With r2SCAN+rVV10, we obtain for HgAsP (space group R3m) a compression modulus of 30 GPa.
Calculations on K3La3HfS8 (space group R-3m) with r2SCAN+rVV10 yield an electron density-of-states effective mass of 0.80 m_e, an effective DOS N_c (T = 300 K) of 1.8e+19 cm^-3, an energy distance from the lowest conduction band to the next of 0.40 eV, an effective mass of a hole (m*_h) of 1.8 m_e, a m*_DOS,h of 3.4 m_e and a VB effective density of states at 300 K of 1.6e+20 cm^-3.
Calculations on Ba3In2Al2 (space group C2/m) with r2SCAN meta-GGA yield an interband part of Im ε(ω) at a photon energy of 3 eV of 8.8 and an interband part of Im ε(ω) at a photon energy of 5 eV of 4.7.
Calculations on NaCaCrCl6 (space group P-31c) with HSE06 hybrid DFT yield a maximum absolute site-projected moment within Cr spheres of 2.77 Bohr magnetons.